Simulation summary

compound; space group; case; functional; remark; relative energy ΔE with respect to the preferred site in the middle of the terrace [eV]
cubic RuAl; Pm3̄m; atomic F_ads on the (110) face, unreconstructed, with the step along [1-11], on the vicinal (5 4 -1) surface with terraces 10.9 Å wide, one F per 10.3 Å of step, with F in the terrace's middle, bonded to 1 Ru of the terrace; GGA-PBEsol; "not checked against measurements; on a coarse k-mesh; may be a saddle"; 0.63